{"formula": "amorphous SiO (atomic ratio Si:O = 33.3:66.7)", "case": "Os substitutional on Si, mean value for the sites sampled", "xc": "HSE06", "remark": "this method missed its lab check; a learned potential made the glass; HSE06 spreads holes too much in silica", "vertical defect level above Ev, charge state 0 to -1 [eV]": 6.02, "vertical charge transition level below the CBM, charge 0 to -1 [eV]": 1.47, "vertical defect level above Ev, charge state -1 to 0 [eV]": 3.21, "vertical charge transition level below the CBM, charge -1 to 0 [eV]": 4.28, "vertical defect level above Ev, charge state -2 to -1 [eV]": 5.20, "vertical charge transition level below the CBM, charge -2 to -1 [eV]": 2.30}
{"formula": "amorphous Fe–Ta–W (76 at.% Fe, 13 at.% Ta and 11 at.% W)", "xc": "r2SCAN", "remark": "a learned potential made the glass", "volumetric mass density [g/cm3]": 10.920, "average CN": 12.685, "mean nearest-neighbour bond distance [Å]": 2.664, "energy of formation [eV/atom]": 0.201}
{"formula": "amorphous Co74B14Si7Al5", "xc": "r2SCAN", "remark": "a learned potential made the glass", "harmonic specific heat at 100 K [kJ/(kg K)]": 0.229, "harmonic specific heat at 150 K [kJ/(kg K)]": 0.327, "harmonic specific heat at 200 K [kJ/(kg K)]": 0.386, "harmonic specific heat at 250 K [kJ/(kg K)]": 0.423, "harmonic specific heat at 300 K [kJ/(kg K)]": 0.446, "harmonic specific heat at 400 K [kJ/(kg K)]": 0.474}
{"formula": "amorphous SnZnGeOx (Sn:Zn:Ge = 76:13:11)", "xc": "r2SCAN+rVV10", "remark": "a learned potential made the glass", "Cahill-Pohl lower limit to the thermal conductivity at 300 K [W/m-K]": 0.98, "glass-limit thermal conductivity from Cahill's formula for T ≫ ΘD [W/m-K]": 1.1, "longitudinal sound speed cL [km/s]": 5.29, "shear sound velocity [km/s]": 2.73}
{"formula": "amorphous As–Se (47 at.% As and 53 at.% Se)", "xc": "r2SCAN+rVV10", "remark": "a learned potential made the glass; this method failed its lab check; its conductivities tend to be low", "Allen–Feldman thermal conductivity κAF at T = 100 K [W/m-K]": 0.133, "Allen–Feldman thermal conductivity κAF at T = 150 K [W/m-K]": 0.142, "Allen–Feldman thermal conductivity κAF at T = 200 K [W/m-K]": 0.146, "Allen–Feldman thermal conductivity κAF at T = 250 K [W/m-K]": 0.148, "Allen–Feldman thermal conductivity κAF at T = 400 K [W/m-K]": 0.151, "Allen–Feldman thermal conductivity κAF at T = 500 K [W/m-K]": 0.152}
{"formula": "amorphous Al-La-O-N (cation ratio Al:La = 77:23, N/(N+O) = 0.24)", "xc": "r2SCAN+rVV10", "remark": "a learned potential made the glass; this method failed its lab check; its conductivities tend to be low", "Allen–Feldman thermal conductivity κAF at T = 100 K [W/m-K]": 0.410, "Allen–Feldman thermal conductivity κAF at T = 150 K [W/m-K]": 0.625, "Allen–Feldman thermal conductivity κAF at T = 200 K [W/m-K]": 0.786, "Allen–Feldman thermal conductivity κAF at T = 250 K [W/m-K]": 0.903, "Allen–Feldman thermal conductivity κAF at T = 400 K [W/m-K]": 1.10, "Allen–Feldman thermal conductivity κAF at T = 500 K [W/m-K]": 1.16}
{"formula": "amorphous tin indium zinc oxide (Sn0.68In0.16Zn0.16O1.76)", "xc": "r2SCAN+rVV10", "remark": "a learned potential made the glass", "harmonic specific heat at 500 K [kJ/(kg K)]": 0.448, "harmonic specific heat at 600 K [kJ/(kg K)]": 0.462}
{"formula": "amorphous Hf-doped ZrO2 (10 cation % Hf)", "xc": "r2SCAN+rVV10", "remark": "a learned potential made the glass; this method failed its lab check; its conductivities tend to be low", "Allen–Feldman thermal conductivity κAF at T = 600 K [W/m-K]": 1.22}